Compound	System	Method	Remark	Initial-state part of the C 1s shift (relative to C bonded to H, 2 C and Mg in gaseous MgCp2, after adding the adsorbate-free surface's work function) [eV]
bare NiSi (010) substrate (Pnma axes, b < a, c)	C atom (bonded to H, 2 C and Mg; one of 5 alike) of intact adsorbed MgCp2, adsorbate coverage of 0.89 per nm²	r2SCAN ΔSCF on r2SCAN+rVV10 geometries	not checked against measurements; the thin slab distorts; the surface is metastable, as it has a lower form; partly dissociated, with a bond stretched by over 18%; at best metastable, as a reacted form is lower	0.70